Relaxed structures from a DFT study of an N dangling bond (backed by three Ga) near the interface of Al2SiO5 on GaN(0001)

They can include metastable forms and reference structures, such as a clean host or a free molecule. Learned potentials proposed many of the starting structures, and made any amorphous part.

A reaction's end (Al30Ga75H5N75O76Si15, charge +1), relaxed in r2SCAN:
276
Lattice="11.4785 0 0 -0.4415 11.47 0 0.5053 -0.5656 23.5528" pbc="T T T"
N 3.585 0.909 0.027
N 7.24 8.604 0.028
N 0.995 10.133 0.036
N 0.471 1.662 0.055
N 2.719 3.95 0.06
N 8.072 5.547 0.061
N 10.281 7.844 0.058
N 9.385 10.869 0.068
Ga 8.465 0.717 0.5
Ga 5.381 1.466 0.496
Ga 7.583 3.73 0.547
Ga 3.634 7.535 0.542
Ga 4.511 4.536 0.593
Ga 1.416 5.299 0.628
Ga 9.878 6.004 0.612
Ga 6.699 6.831 0.622
Ga 5.849 9.821 0.564
Ga 2.814 10.54 0.605
Ga 2.246 2.174 0.697
Ga 10.693 3.004 0.654
Ga 0.583 8.328 0.659
Ga 8.935 9.08 0.721
Ga -0.33 11.374 0.722
N 8.473 0.685 2.474
N 5.398 1.445 2.463
N 7.592 3.736 2.498
N 4.514 4.494 2.541
N 3.618 7.557 2.529
N 5.848 9.877 2.522
N 2.295 2.19 2.609
N 10.692 2.978 2.59
N 1.433 5.287 2.569
N 9.828 6.034 2.562
N 6.725 6.807 2.572
N 0.564 8.328 2.587
N 8.948 9.097 2.633
N 2.759 10.612 2.557
N -0.343 11.376 2.633
Ga 6.718 0.182 3.169
Ga 3.646 0.919 3.2
Ga 8.911 2.464 3.174
Ga 5.834 3.223 3.167
Ga 2.753 3.993 3.201
Ga 11.146 4.765 3.219
Ga 8.047 5.524 3.181
Ga 4.95 6.289 3.177
Ga 1.886 7.058 3.235
Ga 10.275 7.813 3.234
Ga 7.159 8.591 3.209
Ga 4.082 9.335 3.184
Ga 1.004 10.11 3.244
Ga 9.353 10.893 3.229
Ga 0.529 1.697 3.256
N 6.722 0.181 5.125
N 8.925 2.463 5.125
N 5.836 3.228 5.117
N 8.05 5.522 5.133
N 4.95 6.288 5.128
N 4.075 9.348 5.142
N 3.635 0.929 5.152
N 0.541 1.694 5.195
N 2.747 3.988 5.151
N 11.148 4.759 5.158
N 1.872 7.059 5.176
N 10.271 7.827 5.176
N 7.16 8.592 5.155
N 0.991 10.119 5.186
N 9.367 10.889 5.17
Ga 11.576 -0.092 5.836
Ga 8.485 0.689 5.795
Ga 5.395 1.453 5.781
Ga 2.314 2.207 5.816
Ga 10.689 2.976 5.79
Ga 7.601 3.736 5.769
Ga 4.514 4.509 5.776
Ga 1.435 5.27 5.801
Ga 9.82 6.035 5.78
Ga 6.712 6.798 5.771
Ga 3.646 7.566 5.801
Ga 0.558 8.339 5.832
Ga 8.928 9.098 5.8
Ga 5.832 9.865 5.793
Ga 2.759 10.616 5.824
N 8.498 0.687 7.743
N 5.384 1.462 7.725
N 10.698 2.977 7.738
N 7.603 3.733 7.718
N 4.505 4.511 7.724
N 1.438 5.275 7.745
N 9.833 6.038 7.72
N 6.707 6.798 7.718
N 3.647 7.564 7.744
N 5.828 9.869 7.744
N 11.569 -0.097 7.798
N 2.307 2.204 7.78
N 0.571 8.357 7.783
N 8.933 9.093 7.751
N 2.75 10.615 7.786
Ga 6.718 0.196 8.349
Ga 8.053 5.535 8.312
Ga 3.643 0.922 8.413
Ga 0.525 1.697 8.398
Ga 8.937 2.474 8.377
Ga 5.824 3.248 8.364
Ga 2.755 4.005 8.396
Ga 11.154 4.76 8.362
Ga 4.947 6.281 8.403
Ga 1.892 7.058 8.397
Ga 10.277 7.824 8.37
Ga 7.157 8.581 8.366
Ga 4.072 9.328 8.433
Ga 9.35 10.867 8.43
Ga 0.993 10.137 8.478
N 8.075 5.55 10.237
N 6.712 0.227 10.272
N 8.949 2.491 10.337
N 5.815 3.265 10.31
N 11.169 4.756 10.313
N 1.9 7.057 10.33
N 10.31 7.815 10.308
N 7.146 8.571 10.305
N 3.639 0.917 10.381
N 0.505 1.694 10.363
N 2.743 4.006 10.365
N 4.94 6.261 10.361
N 4.071 9.302 10.387
N 9.31 10.858 10.41
N 0.982 10.171 10.495
Ga 5.403 1.467 10.939
Ga 2.289 2.205 10.89
Ga 7.599 3.796 10.852
Ga 9.832 6.041 10.858
Ga 6.718 6.781 10.893
Ga 5.847 9.885 10.904
Ga 8.44 0.715 10.966
Ga 10.7 3.007 10.98
Ga 4.503 4.509 11.044
Ga 1.436 5.302 10.963
Ga 0.585 8.323 10.954
Ga 8.911 9.019 11.013
Ga 11.488 -0.063 11.054
Ga 3.644 7.525 11.118
Ga 2.818 10.597 11.121
H 9.023 8.662 12.495
O 6.013 10.344 12.616
O 7.57 3.837 12.701
O 9.791 5.678 12.706
O 6.837 6.415 12.682
O 8.348 1.09 12.837
O 5.452 1.819 12.801
O 2.239 2.088 12.756
O 0.97 8.192 12.769
O 11.09 0.376 12.91
O 11.104 3.162 12.889
O 4.164 4.17 12.916
O 1.189 5.464 12.866
O 3.577 7.086 12.901
O 3.312 10.49 12.892
Al 7.11 2.267 13.406
Al 0.617 1.783 13.518
Al 11.144 4.839 13.485
Al 8.187 5.436 13.505
Al 3.869 2.253 13.606
Al 2.151 6.675 13.79
Al 9.507 0.188 13.887
O 8.14 10.101 14.026
Si 6.452 10.087 14.106
Si 0.557 8.839 14.196
Al 6.354 7.057 14.286
Si 4.281 4.783 14.444
O 1.34 10.227 14.449
Si 2.875 10.825 14.389
O 10.499 8.906 14.494
O 8.131 7.044 14.621
O 5.942 8.661 14.647
O 3.461 0.925 14.686
O 8.737 4.483 14.885
O 5.564 5.611 14.858
Al 8.838 8.642 14.856
O 7.098 2.417 15.079
O 4.098 3.271 15.14
O 2.95 5.524 15.101
O 1.158 7.556 15.095
O 6.476 -0.267 15.168
O 0.785 1.737 15.196
O 11.188 5.252 15.266
O 9.729 0.759 15.47
O 3.555 10.294 15.853
Si 9.756 4.763 16.026
Al 0.097 6.76 16.431
O 8.621 9.226 16.437
Al 1.052 0.817 16.57
Si 6.666 2.433 16.572
Al 5.605 -0.367 16.65
Al 3.608 2.395 16.719
O 5.297 1.527 16.852
O 10.104 3.373 16.854
O 0.75 10.574 16.877
Al 9.495 1.398 17.003
O 1.784 3.514 16.961
Al 2.785 5.05 16.957
O 9.69 6.114 16.962
O 2.674 0.982 17.321
O 6.643 3.872 17.261
O 1.458 6.175 17.417
O 11.154 8.141 17.424
Al 2.648 10.642 17.396
O 7.764 1.588 17.518
Al 0.243 3.25 17.688
O 3.884 6.597 17.684
O 6.7 6.77 17.728
O 4.012 3.867 17.765
Si 8.139 9.703 17.845
O 6.524 10.138 17.776
O 11.305 1.396 17.881
Si 0.387 9.422 17.978
Al 8.425 6.741 18.216
O 2.026 9.059 18.191
O 4.2 10.826 18.232
O 9.352 -0.279 18.252
Al 2.404 7.325 18.434
Si 5.309 6.895 18.511
Al 5.566 4.096 18.586
O 8.421 8.441 18.839
Al 10.749 0.15 19.24
O 11.318 4.109 19.156
Al 5.422 10.041 19.208
O 11.249 10.2 19.218
O 8.804 5.308 19.269
O 4.944 8.295 19.264
Al 7.553 1.719 19.358
O 9.161 2.549 19.399
Si 9.752 4.09 19.631
O 5.371 5.583 19.552
O 6.141 2.772 19.681
O 7.081 0.112 19.998
O 2.06 6.967 20.04
H 4.555 2.144 20.394
O 10.681 0.895 20.899
O 5.348 10.014 21.069
O 1.766 -0.363 21.297
O 7.725 2.015 21.327
O 4.505 2.445 21.32
O 1.375 2.559 21.287
O 10.107 3.819 21.269
O 2.322 4.723 21.276
O 9.39 7.282 21.291
O 6.347 7.501 21.335
O 8.045 9.845 21.328
O 0.224 8.659 21.449
O 2.924 9.045 21.353
Al 9.482 2.138 21.549
Al 0.428 4.247 21.543
O 6.648 4.483 21.48
Al 5.644 5.899 21.502
O 0.3 6.039 21.468
Si 2.396 6.36 21.485
O 4.034 6.683 21.497
Al 4.596 8.438 21.531
Si 6.757 10.781 21.475
Si 6.352 2.931 21.554
Al 7.934 8.128 21.677
Al 0.818 0.971 21.759
Al 2.943 3.208 21.822
Si 1.519 9.594 21.814
Si 10.872 7.324 21.857
H 4.019 0.308 22.562
H 8.564 5.011 22.594
H 9.894 10.223 22.602
N 7.183 -0.342 23.24
N 9.472 1.93 23.433
N 6.283 2.677 23.365
N 2.312 6.516 23.365
N 11.696 4.165 23.492
N 5.475 5.719 23.517
N 4.628 8.735 23.489

A reaction's end (Al30Ga75H5N75O76Si15, charge +1), relaxed in r2SCAN:
276
Lattice="11.4785 0 0 -0.4415 11.47 0 0.5053 -0.5656 23.5528" pbc="T T T"
N 7.243 8.606 0.039
N 1.003 10.131 0.049
N 0.475 1.663 0.078
N 2.692 3.955 0.114
N 8.091 5.557 0.089
N 10.291 7.847 0.071
N 9.39 10.872 0.078
N 3.603 0.934 0.215
Ga 8.467 0.728 0.492
Ga 5.384 1.5 0.461
Ga 3.643 7.531 0.531
Ga 7.595 3.739 0.558
Ga 4.505 4.502 0.574
Ga 1.419 5.297 0.643
Ga 9.888 6.009 0.619
Ga 6.708 6.827 0.616
Ga 5.857 9.837 0.551
Ga 2.833 10.567 0.552
Ga 2.253 2.177 0.705
Ga 10.697 3.006 0.658
Ga 0.593 8.332 0.663
Ga 8.943 9.082 0.718
Ga -0.322 11.377 0.72
N 8.48 0.693 2.479
N 5.415 1.461 2.49
N 7.608 3.749 2.524
N 3.624 7.564 2.534
N 5.855 9.885 2.524
N 10.693 2.986 2.604
N 4.515 4.507 2.555
N 1.431 5.305 2.595
N 9.834 6.045 2.578
N 6.729 6.816 2.579
N 0.567 8.338 2.597
N 8.953 9.104 2.637
N 2.764 10.617 2.562
N -0.34 11.383 2.641
N 2.289 2.208 2.653
Ga 6.731 0.187 3.163
Ga 3.655 0.931 3.18
Ga 8.916 2.471 3.178
Ga 5.845 3.241 3.163
Ga 2.754 4.011 3.204
Ga 11.148 4.772 3.224
Ga 8.055 5.532 3.183
Ga 4.956 6.294 3.172
Ga 1.89 7.071 3.237
Ga 10.28 7.822 3.234
Ga 7.165 8.597 3.201
Ga 4.094 9.339 3.169
Ga 1.006 10.12 3.237
Ga 9.356 10.901 3.225
Ga 0.524 1.705 3.261
N 6.723 0.191 5.127
N 8.926 2.472 5.135
N 5.835 3.24 5.125
N 8.05 5.535 5.142
N 4.95 6.299 5.132
N 4.074 9.359 5.137
N 3.635 0.938 5.152
N 0.539 1.702 5.206
N 2.747 3.999 5.164
N 11.146 4.768 5.169
N 1.872 7.071 5.184
N 10.27 7.838 5.181
N 7.159 8.602 5.155
N 0.992 10.129 5.188
N 9.366 10.898 5.171
Ga 11.574 -0.084 5.835
Ga 8.487 0.7 5.795
Ga 5.394 1.464 5.777
Ga 2.314 2.215 5.814
Ga 10.688 2.987 5.796
Ga 7.602 3.748 5.769
Ga 4.514 4.52 5.778
Ga 1.433 5.28 5.803
Ga 9.82 6.047 5.782
Ga 6.711 6.81 5.77
Ga 3.645 7.574 5.798
Ga 0.558 8.349 5.831
Ga 8.927 9.109 5.797
Ga 5.832 9.875 5.785
Ga 2.757 10.627 5.82
N 8.497 0.696 7.743
N 5.383 1.47 7.724
N 10.696 2.985 7.744
N 7.6 3.742 7.72
N 4.504 4.52 7.728
N 1.437 5.283 7.748
N 9.832 6.047 7.724
N 6.705 6.806 7.719
N 3.647 7.571 7.741
N 5.826 9.877 7.738
N 11.568 -0.089 7.797
N 2.307 2.211 7.782
N 0.569 8.365 7.784
N 8.931 9.102 7.75
N 2.749 10.622 7.783
Ga 6.718 0.204 8.347
Ga 8.053 5.542 8.314
Ga 3.642 0.929 8.415
Ga 0.524 1.704 8.4
Ga 8.936 2.481 8.381
Ga 5.823 3.256 8.367
Ga 2.753 4.012 8.4
Ga 11.153 4.767 8.367
Ga 4.946 6.289 8.407
Ga 1.891 7.064 8.397
Ga 10.274 7.831 8.369
Ga 7.156 8.587 8.362
Ga 4.071 9.334 8.429
Ga 9.349 10.876 8.428
Ga 0.991 10.145 8.479
N 8.073 5.555 10.238
N 6.71 0.233 10.268
N 8.946 2.497 10.338
N 5.812 3.272 10.31
N 11.168 4.762 10.314
N 1.897 7.06 10.326
N 10.305 7.82 10.306
N 7.143 8.576 10.301
N 3.638 0.92 10.381
N 0.502 1.698 10.361
N 2.742 4.012 10.366
N 4.938 6.266 10.362
N 4.071 9.304 10.377
N 9.308 10.865 10.405
N 0.978 10.176 10.489
Ga 5.402 1.472 10.942
Ga 2.287 2.211 10.892
Ga 7.596 3.801 10.859
Ga 9.831 6.045 10.864
Ga 6.717 6.784 10.897
Ga 5.841 9.89 10.901
Ga 8.438 0.72 10.971
Ga 10.698 3.012 10.986
Ga 1.433 5.306 10.971
Ga 0.582 8.327 10.954
Ga 8.908 9.029 11.003
Ga 11.487 -0.058 11.056
Ga 4.5 4.514 11.056
Ga 3.638 7.53 11.123
Ga 2.814 10.597 11.117
H 9.017 8.672 12.487
O 6.023 10.354 12.607
O 7.57 3.834 12.705
O 9.794 5.681 12.706
O 6.843 6.413 12.68
O 8.352 1.085 12.838
O 5.459 1.818 12.798
O 2.235 2.095 12.75
O 0.96 8.178 12.757
O 11.088 0.375 12.905
O 11.101 3.16 12.887
O 4.164 4.163 12.92
O 1.189 5.454 12.869
O 3.572 7.078 12.897
O 3.315 10.426 12.874
Al 7.115 2.263 13.415
Al 0.617 1.78 13.519
Al 11.14 4.834 13.497
Al 8.193 5.432 13.514
Al 3.869 2.239 13.606
Al 2.161 6.652 13.804
Al 9.51 0.18 13.892
O 8.146 10.085 14.017
Si 6.457 10.078 14.098
Si 0.554 8.821 14.186
Al 6.352 7.045 14.288
O 1.331 10.213 14.425
Si 2.875 10.79 14.368
Si 4.287 4.76 14.456
O 10.494 8.882 14.473
O 3.466 0.888 14.636
O 8.127 7.035 14.625
O 5.937 8.653 14.624
O 8.77 4.471 14.874
O 5.572 5.594 14.851
Al 8.841 8.629 14.868
O 7.115 2.402 15.085
O 4.096 3.246 15.141
O 2.96 5.511 15.107
O 1.162 7.544 15.087
O 6.488 -0.277 15.158
O 0.785 1.724 15.193
O 11.205 5.241 15.273
O 9.734 0.745 15.475
O 3.556 10.263 15.821
Si 9.772 4.748 16.034
Al 0.105 6.749 16.44
O 8.64 9.235 16.438
Al 5.619 -0.382 16.642
Al 1.064 0.81 16.569
Si 6.677 2.435 16.581
O 5.311 1.515 16.848
Al 3.626 2.394 16.753
O 10.116 3.36 16.859
O 0.759 10.562 16.865
Al 9.503 1.372 17.018
O 1.786 3.503 16.965
Al 2.788 5.039 16.973
O 9.7 6.108 16.956
O 6.61 3.889 17.225
O 2.694 0.962 17.287
O 1.472 6.176 17.425
O 11.158 8.138 17.413
Al 2.659 10.62 17.371
O 7.782 1.605 17.529
Al 0.25 3.235 17.704
O 3.902 6.603 17.697
O 6.718 6.783 17.739
O 4.012 3.877 17.761
O 6.547 10.126 17.771
O 11.321 1.385 17.885
Si 8.159 9.703 17.851
Si 0.392 9.417 17.973
Al 8.444 6.735 18.23
O 2.028 9.05 18.191
O 4.22 10.769 18.184
O 9.372 -0.276 18.252
Al 2.42 7.322 18.448
Si 5.328 6.894 18.525
Al 5.565 4.074 18.597
O 8.451 8.441 18.841
O 11.334 4.103 19.16
Al 5.443 10.055 19.213
O 11.251 10.191 19.211
Al 10.764 0.151 19.262
O 8.838 5.308 19.271
O 4.963 8.291 19.295
Al 7.564 1.724 19.386
O 9.185 2.54 19.438
O 5.395 5.577 19.558
O 6.233 2.829 19.653
Si 9.775 4.088 19.657
O 7.091 0.091 19.975
H 3.939 1.054 20.022
O 2.087 6.957 20.057
H 3.478 0.544 20.304
O 10.692 0.903 20.915
O 5.365 10.006 21.075
O 1.703 -0.396 21.312
O 7.694 1.991 21.35
O 1.426 2.562 21.324
O 10.135 3.815 21.291
O 2.315 4.724 21.328
O 9.393 7.285 21.306
O 6.36 7.486 21.349
O 8.05 9.853 21.343
O 4.663 2.864 21.432
O 2.932 9.03 21.37
Al 9.459 2.144 21.544
Si 6.306 2.991 21.505
O 6.812 4.525 21.506
Al 5.686 5.857 21.469
O 0.297 6.025 21.478
Si 2.419 6.349 21.506
O 4.061 6.659 21.517
Al 4.617 8.422 21.508
O 0.237 8.635 21.457
Si 6.759 10.796 21.473
Al 0.467 4.23 21.574
Al 7.939 8.134 21.681
Al 0.837 0.988 21.773
Al 3.047 3.214 21.813
Si 1.521 9.58 21.823
Si 10.878 7.309 21.864
H 8.555 4.999 22.62
H 9.904 10.23 22.611
N 7.188 -0.34 23.25
N 9.482 1.936 23.441
N 6.342 2.71 23.42
N 2.323 6.52 23.384
N 11.698 4.17 23.523
N 5.483 5.705 23.535
N 4.64 8.731 23.492
